DFT results

We ran DFT-HSE06 on HfPtO₄ (I4₁md, tetragonal) and found that its volume per atom is 11.7 Å3/atom.
We ran DFT-PBEsol on Rb2SeBr4 (I4/mmm) and found that its C33 is 17.49 GPa, its C44 is 5.85 GPa, its isotropic Poisson ratio (VRH) is 0.253, its v_L (polycrystal) is 2.231 km/s, its aggregate shear-wave velocity V_S is 1.283 km/s and its Debye temperature from elastic constants is 127.2 K.
We ran DFT-PBEsol on TaVPt₂Al₂ (P-4m2, tetragonal) and found that its calculated bandgap energy is 0.00 eV.
We ran SOGGA11 on LaNi₂AsN (Cmcm, orthorhombic) (remark: doubtful: the cell isn't fully relaxed) and found that its formation enthalpy is -0.82 eV atom⁻¹.
We ran BEEF-vdW on RbKBr2 (R-3m) and found that its volume per atom is 41.6 Å3/atom.
We ran DFT-PBEsol on CdZrF₆ (cadmium hexafluorozirconate) (Fm-3m, cubic) (remark: without LO-TO splitting) and found that its maximum zone-center phonon frequency (no LO-TO splitting) is 637 1/cm.
When In2Ga2PSb3 (P3m1) (+1.6% uniaxial strain along [0001]) is calculated with vdW-DF2, the volume per atom is 34.3 Å3/atom.
When cubic SrF2 (Fm-3m) (started as fluorite) is calculated with AFQMC, the cohesive energy is 5.369 eV atom⁻¹. Experimentally, SrF2 (Fm-3m) has a cohesive energy of 5.28 eV per atom (heats of formation).
When AlB2-type TaB2 (P6/mmm) is calculated with BEEF-vdW, the DOS near E_F (about ±0.2 eV) is 0.360 states/eV per atom and the ⟨v_F⟩ is 8.385 10⁵ m/s.
When Ca₆SnO₈ (Fm-3m, cubic) is calculated with TPSSh, the calculated bandgap energy is 4.46 eV.
When Ba₃Ca (Fm-3m, cubic) (keeping the Ba₃Sr lattice) is calculated with DFT-PBEsol, the electron-phonon resistivity at 300 K is 102.6 μΩ-cm.
We ran HSE06+D3 on 3R-MoSe2 (R3m) (+1.5% uniaxial strain along [1-100], other dimensions held) and found that its calculated E_g^dir is 1.904 eV, its E_strain is 2.486 meV atom⁻¹ and its σ (uniaxial, tension positive) is 2.794 GPa. Experimentally, unstrained MoSe2 (2H, P63/mmc) has a smallest direct gap of 1.6 eV.
When Hf₆PtAl₂ (P-62m, hexagonal) is calculated with PET-OMAD-S (machine-learned potential) (remark: without LO-TO splitting), the maximum zone-center phonon frequency (no LO-TO splitting) is 301 1/cm.
We ran PET-OMAD-S+D3(BJ) (machine-learned potential) on Ga₄TeSeS₂ (Cm, monoclinic) (remark: without LO-TO splitting) and found that its maximum zone-center phonon frequency (no LO-TO splitting) is 339 1/cm.
When NaYRuH6 (F-43m) is calculated with vdW-DF-cx, the volume per atom is 9.4 Å3/atom.
When ZrPdTe₄ (P-3m1, trigonal) is calculated with DFT (LDA), the DOS near E_F (about ±0.2 eV) is 0.358 states/eV per atom.
We ran PET-OMAD-S (machine-learned potential) on RbScO2 (P63/mmc) (+2% uniaxial strain along [1-100]) and found that its wavenumber of the lowest-lying optical phonon at the Brillouin zone centre (negative if imaginary) is 66.47 1/cm.
When Ta₂Cr (P4/nmm, tetragonal) is calculated with GAM, the C33 is 274.3 GPa, the C44 is 84.29 GPa, the isotropic Poisson ratio (VRH) is 0.338, the v_L (polycrystal) is 4.646 km/s, the aggregate shear-wave velocity V_S is 2.298 km/s and the Debye temperature from elastic constants is 304.0 K.
We ran DFT-HSE06 on ScHfIr₂ (P4/mmm, tetragonal) (remark: doubtful: it includes the strain energy of another functional's geometry) and found that its formation enthalpy is -1.13 eV atom⁻¹.
We ran PET-OMat-S (machine-learned potential) on MnFeAl₂ (Fm-3m, cubic) and found that its formation enthalpy is -0.29 eV atom⁻¹.
When LaPtGe₂Sn (I4mm, tetragonal) is calculated with DFT-HSE06, the DOS near E_F (about ±0.2 eV) is 0.232 states/eV per atom, the polycrystalline shear modulus in the Voigt-Reuss-Hill approximation is 32.67 GPa, the Young's modulus (Voigt–Reuss–Hill average) is 88.10 GPa, the C11 is 142.2 GPa, the C12 is 90.10 GPa and the C13 is 64.60 GPa.
We ran r2SCAN+D3(BJ) on Sn3SiO8 (Cmmm) (on the lattice of Sn3GeO8) and found that its calculated E_g^dir is 1.723 eV.
We ran DFT-HSE06 on SnSiSe₄ (I-4, tetragonal) and found that its calculated E_g^dir is 2.623 eV.
When CdZn₄Te₅ (P3m1, trigonal) (biaxially strained by -2% in the (0001) plane) is calculated with DFT-HSE06, the calculated bandgap energy is 1.79 eV.